DFT results

| Compound | Symmetry | System | Method | Electronic density of states near the Fermi level (within about 0.2 eV) [states/eV per atom] |
|---|---|---|---|---|
| TaSnSe4 | P2/m | sheet, 2 layers | PBE+D3(BJ) | 0.402 |